Calculated properties

Q: What does PBE+D3 give for cadmium chloride (CdCl2) (space group P-4m2, No. 115) (remark: doubtful: it includes the strain energy of another functional's geometry)?
A: The energy relative to the R-3m structure is 63.26 meV/atom.